Simulation summary

2H-TaSe2, Ge incorporated on the Ta sublattice (Ge_Ta), 1 in every 8 substituted | HSE06+D3(BJ) | substitution energy E_sub 3.80 eV
IrIBr2 in C2, No. 5 | r2SCAN+rVV10 (remark: doubtful) | average electron effective mass 0.93 m0
TiTa2Ru4Al, slab cut parallel to the (110) plane, thickness ~9 Å, Ag replacing the outermost Al atoms | r2SCAN meta-GGA | electronic density of states near the Fermi level (within about 0.2 eV) 0.603 states/eV per atom
Ta2WMoSe8 in P-6m2, Cl substituting for Se (site 2 of 4), 1 in 32 | r2SCAN+D3(BJ) | electronic density of states near the Fermi level (within about 0.4 eV) 0.377 states/eV per atom
Tl3Cu3Ta2S8 in P1, No. 1, Se incorporated on the S sublattice (Se_S) (site 1 of 4), 1 in every 16 substituted | rev-vdW-DF2 (remark: doubtful: it includes the strain energy of another functional's geometry) | substitution energy E_sub 0.43 eV
Nb2RuSi2 in P4/mbm, No. 127, (100) surface, film thickness 12.1 Å | mBEEF | WF 4.42 eV
Nb3Ru4Al in P4/mmm, No. 123 | r2SCAN meta-GGA | unit cell dimension a 3.084 Å | lattice parameter c 12.80 Å
ScZnIn in P63mc | HISS | electronic density of states near the Fermi level (within about 0.2 eV) 0.161 states/eV per atom
FeNi2 in Cmcm, No. 63, (001) surface, film thickness 8.7 Å | DFT (PBEsol) | net magnetization 1.37 Bohr magnetons per atom
AgCu9 in P4/m, No. 83, (101) surface, film thickness 12.2 Å | r2SCAN meta-GGA | average nearest-neighbour interatomic distance 2.466 Å | film thickness (nucleus to nucleus) 11.31 Å | shortest interatomic distance 2.380 Å
β-GaSe, W incorporated on the Ga sublattice (W_Ga), 1 in every 16 substituted | rVV10 | substitution energy E_sub 3.69 eV
YGaN2 in P3m1, No. 156, (11-20) surface, film thickness 7.0 Å | PET-OMAD-S (machine-learned potential) | surface energy 0.85 J m⁻²